Simulation summary

Within GGA-PBEsol, Pb substituting for Sb in a sheet of CoSb2O3Br2 (25% Pb) (remark: not the ground state; doubtful) is found to have a work function of 5.34 eV.
the (1 1 0) L21 ZrCu2In surface (6.7 Å film) was studied in r²SCAN, where its work function equals 4.45 eV.
The (10-11) surface of Mg4YCu2 (R-3m) (12.2 Å film) was studied in GGA-PBEsol, where its work function equals 3.67 eV.
Within mBEEF, the (11-20) rhombohedral V2AlC surface (R3m) (8.6 Å film) is found to have a work function of 3.88 eV.
Within GGA-PBEsol, the (1 0 0) orthorhombic Ca2MgNi2 surface (Immm) (10.3 Å film) is found to have a work function of 3.13 eV.
Experimentally, Cu3Ge (ε1, orthorhombic, Pmmn) has a work function of 4.47 eV (film, epitaxial on c-plane sapphire, average, calibrated against HOPG, KPFM). Within HSE, the (0 0 1) epsilon1-Cu3Ge surface (Pmmn) (4.5 Å film) (remark: doubtful) is found to have a work function of 4.73 eV.
the (10-10) hexagonal Hf2IrAl3 surface (P6_3/mmc) (9.0 Å film) was studied in GGA-PBEsol, where its work function equals 3.88 eV.
Within GGA-PBEsol, a thin (101)-oriented layer of Ta4FeRh (about 8 Å thick, with Mn for the outermost Fe) is found to have a work function of 4.43 eV.
A (10-10) film of FePt2 (about 15 Å thick) was studied in TM, where its work function equals 4.61 eV.
Within GGA-PBEsol, a thin (110)-oriented layer of Ti4AlSb (about 10 Å thick (on the ordered crystal's own axes), with Ta for the outermost Ti) is found to have a work function of 3.69 eV.
the (1 0 0) tetragonal CsCuF3 surface (I4/mcm) (6.5 Å film) was studied in rev-vdW-DF2, where its work function equals 5.51 eV.
Within r²SCAN, a neutral Mn vacancy in a sheet of MnAsSe4 (36-atom cell) is found to have a work function of 5.72 eV.